Compound	Symmetry	System	Method	Remark	Result	lab value
LaAuTe	P4/nmm	-	PET-OMat-S (machine-learned potential)	-	lowest zone-center optical phonon frequency (negative if imaginary) 30.12 1/cm	-
lanthanum titanium niobium germanide (La2TiNbGe2)	No. 115	+2% biaxial (001) strain at constant perpendicular cell length	r2SCAN meta-GGA	-	mean density of states in a window of roughly ±0.2 eV centred on EF 0.843 states/eV per atom; energy relative to the unstrained structure 10.27 meV per atom; average in-plane stress (tensile positive) 3.301 GPa	-
HfPdNiAl intermetallic	No. 186	-	MACE-MPA-0 (machine-learned potential)	-	cell volume per atom 15.8 Å3/atom	-
MnFePt2 intermetallic	No. 119	-	r2SCAN meta-GGA	-	lowest zone-center optical phonon frequency (negative if imaginary) 119.9 1/cm	-
Cd2SiSeS3	No. 1	-	r2SCAN+D4	doubtful: it includes the strain energy of another functional's geometry	heat of formation -0.78 eV/atom	-
CsRb3Sr2Ca2As4	No. 42	pressure: 1 GPa	DFT (PBEsol)	-	cell volume per atom 35.0 Å3/atom	-
titanium oxide (Ti4O)	No. 221	cell parameters taken from Zr4O	HSE06 hybrid DFT	-	mean density of states in a window of roughly ±0.2 eV centred on EF 0.587 states/eV per atom	-
LaIrGa3 intermetallic	No. 42	-	HSE06 hybrid DFT	-	mean density of states in a window of roughly ±0.4 eV centred on EF 0.464 states/eV per atom	-
indium aluminum nitride (InAl2N3)	No. 164	-	optB88-vdW	-	cell volume per atom 9.9 Å3/atom	-
ScRhNiCd intermetallic	No. 216	-	PET-OMat-S (machine-learned potential)	-	lowest zone-center optical phonon frequency (negative if imaginary) 139.4 1/cm	-
lithium calcium cobalt hydride (LiCaCoH6)	No. 216	+2% biaxial (110) strain at constant perpendicular cell length	r2SCAN meta-GGA	-	energy relative to the unstrained structure 2.376 meV per atom; average in-plane stress (tensile positive) 2.103 GPa	-
ε-titanium(II) oxide	-	-	DFT-LDA	-	mean density of states in a window of roughly ±0.2 eV centred on EF 0.147 states/eV per atom	-
lanthanum iridium silicide (LaIrSi3)	No. 107	-	OFR2	-	calculated band gap 0.00 eV	band gap 0 eV (a metal, no gap)
InGaGe2O7	No. 74	-	HSE06 hybrid DFT	-	heat of formation -1.62 eV/atom	-
Sr2H4SeS3	Cm	-2% uniaxial strain along [001]	HSE06+D3(BJ)	without LO-TO splitting	highest phonon wavenumber at q = 0 (without LO–TO splitting) 2715 1/cm	-
titanium niobium silicide (TiNbSi)	No. 107	-	r2SCAN meta-GGA	-	300 K lattice-scattering resistivity in the basal plane 53.57 μΩ-cm; c-axis resistivity due to electron-phonon scattering at 300 K 34.15 μΩ-cm; λe-ph 0.556; 300 K electron mean free path 3.014 nm	-
zirconium ruthenium iodide (ZrRuI6)	No. 157	-	DFT-LDA	-	cell volume per atom 33.1 Å3/atom	-
sodium strontium indium fluoride (NaSrInF6)	No. 149	-	DFT (PBEsol)	-	lowest zone-center optical phonon frequency (negative if imaginary) 72.31 1/cm; one-third of the trace of the high-frequency dielectric tensor 2.121; static refractive index n(0) averaged over directions 1.456; signed birefringence (nε − nω) -0.009	-
lanthanum silver oxide (LaAgO3)	No. 167	cell parameters taken from LaCuO3	r2SCAN meta-GGA	-	lowest zone-center optical phonon frequency (negative if imaginary) -95.40 1/cm	-
Al5PSb4	No. 160	-	HSE06 hybrid DFT	-	calculated lowest direct band-gap energy E_dir 0.940 eV; reciprocal of the direction-averaged inverse hole effective mass 0.226 m0	-
Cu3AsS4	No. 215	+3% (111) biaxial strain	DFT (PBEsol)	-	mean density of states in a window of roughly ±0.2 eV centred on EF 0.413 states/eV per atom; energy relative to the unstrained structure 13.30 meV per atom; average in-plane stress (tensile positive) 3.780 GPa	-
yttrium lutetium aluminum sulfide (Y2LuAlS6)	No. 146	-	HSE06 hybrid DFT	-	calculated lowest direct band-gap energy E_dir 3.463 eV	-
InGa3Te3S	No. 156	+2% (0001) biaxial strain	rVV10	-	energy relative to the unstrained structure 5.497 meV per atom; average in-plane stress (tensile positive) 1.398 GPa	-
strontium copper phosphide (SrCu2P)	No. 119	-	PET-OMat-S (machine-learned potential)	-	lowest zone-center optical phonon frequency (negative if imaginary) 106.8 1/cm	-